We ran rev-vdW-DF2 on Rh(CH<sub>2</sub>CHCH<sub>2</sub>)(CO)/RhSi(011) (MnP-type, b < a < c setting, Si-terminated) with 15.2 Si/nm² preadsorbed (A = 1.58 nm²) and found that its net Bader charge on the adsorbate is -1.98 e, its work function change on adsorption is -0.19 eV and its highest harmonic wavenumber of the adsorbate is 3016 cm-1.
When an ordered monolayer of the thiol C18H38S (R-SH → RS* + H*, R = octadecyl, H* on a surface anion) on bare monoclinic ZrO2(001) is calculated with optB88-vdW on rev-vdW-DF2 geometries (remark: not checked against measurements; the surface may rebuild to a lower form; a small difference, which magnifies errors; at one density or more, includes a rearrangement of the surface), the reaction energy per added molecule (on going from 2.48 to 3.73 per nm², negative if favourable) is -3.7 eV.
We ran r²SCAN on HSE06 geometries on the Zr<sub>Hf</sub>–V<sub>O</sub> pair in HfO<sub>2</sub> (Pca2<sub>1</sub>) (charge +1, spin 1/2, on the O site with 3 Hf at a mean 2.10 Å, about C1 symmetry, nucleus: Hf with 6 O at 2.01 to 2.22 Å, 3.92 Å from the atom with the most spin) (remark: the electron may be partly the host's own) and found that its net spin on the atom (in its Voronoi cell) is 0.136 electrons.
We ran PBEsol on HSE06 geometries on an O vacancy with 2 Al in place of Zr and Hf beside it (charge -2; 0.8 Å into the orthorhombic Hf0.5Zr0.5O2 from the interface; nearest its centre are Al at 1.9 Å, O at 1.9 Å and Al at 2.2 Å) in a stack of interface model of orthorhombic Hf<sub>0.5</sub>Zr<sub>0.5</sub>O<sub>2</sub>(100) on a-SiO<sub>2</sub> (remark: atoms' shifts narrowly missed their lab check; one small model of the interface; the alloy is an ordered stand-in; includes a wider rearrangement of the stack; atoms move off their sites) and found that its initial-state O 1s binding-energy shift caused by the defect (one atom 3.7 Å from the defect's centre, the lower in value of 2 sorts there) is -0.45 eV, its initial-state O 1s binding-energy shift caused by the defect (mean over 2 atoms 3.7 Å from the defect's centre, the higher in value of 2 sorts there) is -0.20 eV, its initial-state Si 2p binding-energy shift caused by the defect (one atom 3.8 Å from the defect's centre) is -0.37 eV, its initial-state Zr 3d binding-energy shift caused by the defect (one atom 4.0 Å from the defect's centre) is -1.36 eV, its initial-state Hf 4f binding-energy shift caused by the defect (one atom 4.0 Å from the defect's centre) is -0.18 eV and its initial-state Hf 4f binding-energy shift caused by the defect (one atom 4.7 Å from the defect's centre) is -0.35 eV.
When the reaction Y-O-H* + Zr(NMe2)4 → Y-O-Zr(NMe2)3* + HNMe2 (next cycle's ligand exchange; following O-H* + YCp3 → O-Y(C5H5)2* + CpH and then O-Y(C5H5)2* + H2O → O-Y(C5H5)(OH)* + CpH and then O-Y(C5H5)(OH)* + H2O → O-Y(OH)2* + CpH; the grafted Y is bonded to three O and one OH of the surface) on SiO<sub>2</sub>(101) (α-cristobalite, 4.9 single silanols/nm²) (simulation cell of area 1.63 nm²) is calculated with r²SCAN+rVV10 (remark: a surface group had already gained or lost an atom, unlike in the equation; the starting fragment isn't quite the equation's; charges from the smooth valence density), the Bader charge of the reacting O atom at the transition state is -1.34 e, the Bader charge of the reacting H atom at the transition state is 0.57 e, the Bader charge of the reacting Zr atom at the transition state is 2.41 e and the Bader charge of the reacting N atom at the transition state is -1.30 e.
We ran ωB97M-V/SMD//B3LYP-D4 on the aqueous cleavage of the Si-O bond of Si(CH2Cl)(CH3)2-OSiH3 (a cluster model of a silylated oxide or low-k film) by HF with H3O⁺ (3 further explicit waters, etchant at 1 mol/L, its parts already together, direct path with no adduct) (remark: this method missed its lab check) and found that its Gibbs energy of the reactant complex relative to the separated reactants (25 °C) is 32.4 kJ/mol, its Gibbs energy of the transition state relative to the separated reactants (Si-F forms, Si-O breaks and 3 H transfers, 25 °C) is 81.6 kJ/mol and its Gibbs energy of the product complex relative to the separated reactants (25 °C) is 18.8 kJ/mol.
We ran r²SCAN+rVV10 on the band of the bend of CH bonded to two C and Si (mixed with the bend of CH bonded to two C; C-C stretch of CH bonded to two C; the highest in wavenumber of 3 such; one mode per cell) at the reacting site after the step Si-H* + CoCp2 → Si-C5H5* + CoH(C5H5) on H/Si(100)-(2×1) at 1 ML coverage (one H on each dimerized Si) (simulation cell of 1.2 nm²) (remark: the product may have lower forms) and found that its share of the named motion in the band is 46 %.
We ran RPBE//rev-vdW-DF2 on CH<sub>3</sub>CH<sub>2</sub>I* → CH<sub>3</sub>CHI* + H* on Mo(110) precovered with 3.6 PF<sub>3</sub>/nm² (A = 1.12 nm²) (remark: not checked against measurements) and found that its reaction energy (each species adsorbed separately) is 1.54 eV.
We ran optB88-vdW on rev-vdW-DF2 geometries on an ordered monolayer of the thiol C11H25NS (R-SH → RS* + H*, R = 11-aminoundecyl, H* on a surface anion) on bare anatase TiO2(101) (remark: not checked against measurements; a small difference, which magnifies errors; at one density or more, protons moved, so the layer isn't quite the equation's product) and found that its reaction energy per added molecule (on going from 2.58 to 3.45 per nm², negative if favourable) is -1.9 eV and its reaction energy per added molecule (on going from 3.45 to 5.17 per nm², negative if favourable) is -2.3 eV.
When an O atom (bonded to 3 In at 2.08 to 2.14 Å) in a-InZnO (In:Zn = 5:1) (pristine, quenched model 6) is calculated with r²SCAN with semicore states (remark: such values missed their lab check; a learned potential made the glass), the quadrupole coupling C_Q of ¹⁷O is 5.62 MHz.
When an O atom (neighbours Ga at 1.84 Å (which has 4 O), Zn at 1.89 Å (4 O), Zn at 1.94 Å (4 O)) in a-GaZnO (Ga:Zn = 1:2) (sample 5, generated by quenching, no defect introduced, smeared by 1 eV, energy axis anchored to the peak position measured for ZnO) is calculated with r²SCAN with half a core hole (remark: such values missed their lab check; a learned potential made the glass), the onset of the O K-edge absorption (where the cross-section reaches 0.25 Mb) is 532.31 eV, the centroid of the O K-edge absorption (over 528 to 548 eV) is 538.87 eV and the peak energy of the O K-edge absorption (the only peak) is 536.6 eV.
When the etch step (*N)3SiF + HF(g) + HF(g) → (*N)2SiF2 + *NH + HF(g) (HF breaking the Si-N back bond, with a second HF as the proton's relay) on amorphous Si<sub>3</sub>N<sub>4</sub> functionalized with NH<sub>2</sub> (4.3/nm²) and NH (4.3/nm²) (at the silicon atom that originally has one 1.60 Å Si-F bond and 1.73, 1.76 and 1.78 Å Si-N bonds, losing the 1.78 Å bond, 1.16 nm² per cell) is calculated with HSE06-D3(BJ)//r²SCAN+rVV10 (remark: its edge-sharing tetrahedra may be unusually reactive; one patch of a glass that a learned potential made; one site of one small amorphous model; the surface is metastable, as it has a lower form), the calculated gap of the thin slab with its surface states (after the step, with any gaseous product gone) is 4.62 eV, the highest occupied level of the slab (after the step, with any gaseous product gone, relative to vacuum) is -5.64 eV and the lowest unoccupied level of the slab (after the step, with any gaseous product gone, relative to vacuum) is -1.02 eV.
When the C<sub>N</sub>–Hf<sub>Al</sub> pair in wurtzite AlN (P6<sub>3</sub>mc) (lowest-energy structure taken separately for each charge) is calculated with HSE (remark: not checked against measurements), the relaxation volume (charge -1, Fermi level at the valence band top) is 13.5 Å³, the relaxation volume (charge -1, Fermi level at the conduction band bottom) is 6.5 Å³, the slope of the formation energy with tensile biaxial strain in the (001) plane (charge -1, Fermi level at the valence band top) is -429 meV/%, the slope of the formation energy with tensile strain under uniaxial stress along [100] (charge -1, Fermi level at the valence band top, minimum over orientations) is -156 meV/% and the slope of the formation energy with tensile strain under uniaxial stress along [100] (charge -1, Fermi level at the valence band top, maximum over orientations) is -145 meV/%.
We ran optB88-vdW on rev-vdW-DF2 geometries on an ordered monolayer of the sulfonic acid C8H18O3S (R-SO3H → RSO3* + ½ H2, R = octyl) on clean Al(111) (4.15 molecules/nm², 2 per cell) (remark: this kind of calculation missed its lab check; such changes were mostly too negative; noisy by about 0.05 eV; a thicker slab binds a little more weakly) and found that its change in work function on coating is -0.80 eV.
When the reaction Sc(N(CH3)2)3* → Sc(N(CH3)2)2* + N(CH3)2* on Al/Sc-terminated Al3Sc(111) precovered with 5.4 C2H5 per nm² (A = 2.03 nm²) is calculated with RPBE//rev-vdW-DF2 (remark: the layer rearranges into a higher form than its reference, and a lower one may exist; the reactant is unbound in this method, so this means little), the activation barrier from the adsorbed reactant is 2.82 eV.
We ran r²SCAN on the In<sub>Ga</sub>–H<sub>i</sub> pair in hexagonal GaN (spin state with total moment 1 μB for defect charge 0 and 0 μB for defect charge -1, metastable form of the defect at charge 0) (remark: one charge is never the lowest (negative U); the pair isn't bound at some charges; such values missed their lab check) and found that its emission width at 0 K (hole capture at charge -1) is 0.38 eV.
We ran rev-vdW-DF2 on cyclo[CCHCHCHCH] adsorbed on Si-terminated PtSi(011) (axes b < a < c) precovered with 15.8 Si per nm² (A = 1.58 nm²) (remark: the surface itself rearranges; the search may have missed a lower arrangement of the layer) and found that its net Bader charge on the adsorbate is -1.29 e, its work function change on adsorption is -0.27 eV and its highest harmonic wavenumber of the adsorbate is 3134 cm-1.
When Si(OSiH<sub>3</sub>)(CH<sub>3</sub>)<sub>2</sub>–OSiH<sub>3</sub> + H<sub>2</sub>F<sub>3</sub>⁻(aq) (Si–O cleavage, low-k SiCOH cluster model) (3 additional explicit waters, etchant concentration 1 mol/L, associative mechanism, alternative to the lowest-energy path located) is calculated with r²SCAN-D4/SMD//B3LYP-D4 (remark: this method missed its lab check), the Gibbs energy barrier at 25 °C (largest rise from the reactants or any minimum reached first) is 72.0 kJ/mol.
When a single In adatom on Ru(10-10) is calculated with GGA-PBEsol (remark: the same calculation in r2SCAN+rVV10 missed its lab check on metal adatoms), the adsorption energy from the free atom (negative if bound) is -4.042 eV.
When the reaction Ni(iPr-amd)2* → Ni(CH<sub>3</sub>CH(CH<sub>3</sub>)NC(CH<sub>3</sub>)NC(CH<sub>3</sub>)CH<sub>3</sub>)(iPr-amd)* + H* on Al/Ni-terminated NiAl(110) precovered with 4.9 C<sub>2</sub>H<sub>5</sub> per nm² (1.64 nm² cell, iPr-amd: N,N'-diisopropylacetamidinate) is calculated with optB88-vdW//rev-vdW-DF2 (remark: the same calculation in rev-vdW-DF2 missed its lab check on clean surfaces' barriers; the barrier may be too high, as the path starts above the reactants' lowest state), the activation barrier from the adsorbed reactant is 1.68 eV and the energy of the transition state relative to the gas-phase reactant is 0.34 eV.
We ran RPBE on TaKO<sub>3</sub> (Pm-3m) (cubic perovskite, uniaxial tension along [100], lateral stresses relaxed) (remark: past the first instability in r2SCAN) and found that its true tensile stress (at 15% tensile strain) is 25.3 GPa, its true tensile stress (at 17.5% tensile strain) is 26.2 GPa, its true tensile stress (at 20% tensile strain) is 26.6 GPa, its true tensile stress (at 22.5% tensile strain) is 26.6 GPa, its true tensile stress (at 25% tensile strain) is 26.3 GPa and its true tensile stress (at 27.5% tensile strain) is 25.8 GPa.
When CH<sub>3</sub>CH<sub>2</sub>O adsorbed on the Ir(111) surface with 1.9 preadsorbed EtCp ligands per nm² (A = 1.61 nm²) is calculated with rev-vdW-DF2, the shortest bond from adsorbate O to surface Ir is 2.03 Å, the longest C-H bond length within the adsorbate is 1.12 Å, the C-C bond length within the adsorbate is 1.52 Å and the C-O bond length within the adsorbate is 1.40 Å.
When the Ga<sub>Al</sub>–V<sub>Al</sub> pair in θ-Al<sub>2</sub>O<sub>3</sub> (C2/m) (charge -2, spin 1/2, on the Al site with 4 O at a mean 1.77 Å and the Al site with 4 O at a mean 1.77 Å, about C1 symmetry, nucleus: O with 4 Al at 1.80 to 2.07 Å, 2.62 Å from the atom with the most spin) is calculated with HSE, the net p spin on the atom (in its PAW sphere) is 0.026 electrons.
We ran HSE on W on Ga's site in GaAlSb2 (P-4m2) (an ordered alloy) and found that its distance from the W atom to its nearest neighbour, Sb (charge +1) is 2.66 Å, its displacement of the W atom from the lattice site (charge +1) is 0.04 Å, its distance from the W atom to its nearest neighbour, Sb (charge 0) is 2.64 Å, its displacement of the W atom from the lattice site (charge 0) is 0.01 Å, its distance from the W atom to its nearest neighbour, Sb (charge -1) is 2.70 Å and its displacement of the W atom from the lattice site (charge -1) is 0.07 Å.